DFT (PBEsol) predicts that La2Ni3Pd4 (Fmmm, #69) (in the unit cell of La2Pt3Pd4) has a density of states within about 0.2 eV of the Fermi level of 0.951 states/eV per atom.